Mg2IrCu3 (space group R-3m) by DFT-HSE06 => min. optical phonon freq. at Γ (imag. as negative) 72.30 cm⁻¹
Al1 Ga2 In1 Sb4 (space group No. 121) by DFT-PBEsol => min. optical phonon freq. at Γ (imag. as negative) 45.95 cm⁻¹
Al1 F6 Sb1 (space group No. 148), on the lattice of IrAlF6 by DFT-r2SCAN => min. optical phonon freq. at Γ (imag. as negative) 103.2 cm⁻¹
Cd1 Cl6 Ge2 (space group No. 12) by DFT (LDA) => min. optical phonon freq. at Γ (imag. as negative) 37.41 cm⁻¹
ZnTlAs3O6 (space group R3) by DFT-r2SCAN => min. optical phonon freq. at Γ (imag. as negative) 37.09 cm⁻¹
aluminum thiophosphate (space group No. 82) by r2SCAN+D3(BJ) => min. optical phonon freq. at Γ (imag. as negative) 116.3 cm⁻¹, κl,avg (300 K) 9.272 W/(m·K), lattice contribution to the thermal conductivity normal to the c axis at 300 K 8.472 W/(m·K), c-axis κ_lat at 300 K 10.87 W/(m·K), isotopically pure lattice thermal conductivity κ_pure at 300 K, averaged over x, y and z 9.359 W/(m·K)
Ir5 W1 (space group No. 65) by DFT-PBEsol => min. optical phonon freq. at Γ (imag. as negative) 106.2 cm⁻¹
TiRu7 (space group Fm-3m) by GFN1-xTB (tight binding) => min. optical phonon freq. at Γ (imag. as negative) 11.78 cm⁻¹
barium hexafluoroiridate(IV) (space group No. 166) by DFT-r2SCAN (remark: doubtful) => min. optical phonon freq. at Γ (imag. as negative) -911.8 cm⁻¹
N1 Sn1 Zr2 (space group No. 194) by MACE-MPA-0 (machine-learned potential) => min. optical phonon freq. at Γ (imag. as negative) 68.95 cm⁻¹
Nb3 Pd2 (space group No. 139) by DFT-HSE06 => min. optical phonon freq. at Γ (imag. as negative) 83.06 cm⁻¹
Cu1 Hg1 Na1 Se4 Sn1 (space group No. 82), +2.4% biaxial strain in the (110) plane by SevenNet-0 (machine-learned potential) => min. optical phonon freq. at Γ (imag. as negative) 30.54 cm⁻¹
Mg2 S5 Zn3 (space group No. 160), +1.12% shear strain between [1-100] and [11-20] by DFT-PBEsol => min. optical phonon freq. at Γ (imag. as negative) 44.92 cm⁻¹
Cd1 Hg2 Mg1 Se4 (space group No. 121), +0.8% uniaxial strain along [100] by DFT-r2SCAN => min. optical phonon freq. at Γ (imag. as negative) 21.74 cm⁻¹
α-bismuth oxide (space group No. 14), at 15 GPa by DFT-r2SCAN => min. optical phonon freq. at Γ (imag. as negative) 44.05 cm⁻¹, average ε∞ 6.747, directionally averaged long-wavelength refractive index 2.598; vs experimental value: Bi2O3 (α (bismite), P21/c) at ambient pressure: refractive index 2.42 (at 589 nm)
Cs1 I3 Na2 (space group No. 164) by PET-OMAD-S (machine-learned potential) => min. optical phonon freq. at Γ (imag. as negative) 35.82 cm⁻¹
Ir1 Mg1 Pb1 Sc1 (space group No. 216) by PET-OMat-S (machine-learned potential) => min. optical phonon freq. at Γ (imag. as negative) 92.68 cm⁻¹
ScZr2MgN (space group P4/mmm) by SG4 => min. optical phonon freq. at Γ (imag. as negative) 183.4 cm⁻¹
MgZn3Se2Te2 (space group P3m1) by DFT-r2SCAN => min. optical phonon freq. at Γ (imag. as negative) 31.86 cm⁻¹
Li2Be2PSb (space group P4mm) by PET-OMat-S (machine-learned potential) => min. optical phonon freq. at Γ (imag. as negative) 116.5 cm⁻¹, κl,avg (300 K) 4.065 W/(m·K), lattice contribution to the thermal conductivity normal to the c axis at 300 K 4.777 W/(m·K), c-axis κ_lat at 300 K 2.641 W/(m·K), isotopically pure lattice thermal conductivity κ_pure at 300 K, averaged over x, y and z 4.079 W/(m·K)
Hg1 Mg3 S3 Se1 (space group No. 160) by DFT-PBEsol => min. optical phonon freq. at Γ (imag. as negative) 27.53 cm⁻¹
Cd1 Mg2 O6 Zn3 (space group No. 156), -0.8% biaxial strain in the (10-10) plane by DFT-PBEsol => min. optical phonon freq. at Γ (imag. as negative) 63.16 cm⁻¹, average ε∞ 4.797, directionally averaged long-wavelength refractive index 2.190
Al1 Cl6 Cs2 Li1 (space group No. 225) by PET-OMAD-S+D3(BJ) (machine-learned potential) => min. optical phonon freq. at Γ (imag. as negative) 64.43 cm⁻¹
Al2 Br1 I1 S2 (space group No. 8) by HSE06+D3 => min. optical phonon freq. at Γ (imag. as negative) 34.68 cm⁻¹
Au2 Cd3 (space group No. 164) by HSE03 => min. optical phonon freq. at Γ (imag. as negative) 57.24 cm⁻¹
Na3AgCl3Br (space group Pm-3m) by DFT-r2SCAN => min. optical phonon freq. at Γ (imag. as negative) 44.27 cm⁻¹, average ε∞ 2.992, directionally averaged long-wavelength refractive index 1.730, double refraction (ne − no) 0.000
Al6 Nb1 Ta1 (space group No. 123) by HISS => min. optical phonon freq. at Γ (imag. as negative) -210.2 cm⁻¹
Ag1 Cl6 Fr2 Mo1 (space group No. 225), on the lattice of Fr2MoAgBr6 by DFT-r2SCAN => min. optical phonon freq. at Γ (imag. as negative) -26.54 cm⁻¹
Ir1 Ru1 W2 (space group No. 139), on the lattice of W2IrCo by DFT-r2SCAN => min. optical phonon freq. at Γ (imag. as negative) 149.5 cm⁻¹
In1 N1 Zr2 (space group No. 194), +0.75% biaxial strain in the (0001) plane by DFT-PBEsol => min. optical phonon freq. at Γ (imag. as negative) 66.49 cm⁻¹
NiAl (space group P63/mmc) by PET-OMat-S (machine-learned potential) => min. optical phonon freq. at Γ (imag. as negative) 201.1 cm⁻¹
4H-silicon carbide, at 15 GPa by DFT-PBEsol => min. optical phonon freq. at Γ (imag. as negative) 187.3 cm⁻¹, κl,avg (300 K) 614.9 W/(m·K), lattice contribution to the thermal conductivity normal to the c axis at 300 K 653.7 W/(m·K), c-axis κ_lat at 300 K 537.4 W/(m·K), isotopically pure lattice thermal conductivity κ_pure at 300 K, averaged over x, y and z 715.1 W/(m·K); vs experimental value: SiC (4H, P63mc): thermal conductivity 4.8 W/(cm K) (single crystal, 5e+15 carriers per cm³, in the basal plane, 298 K, n-type, steady-state temperature difference); SiC (4H, P63mc) at ambient pressure: thermal conductivity 4.9 W/(cm K) (298 K, high purity), thermal conductivity 345 W/(m K) (single crystal, along c, 300 K, semi-insulating)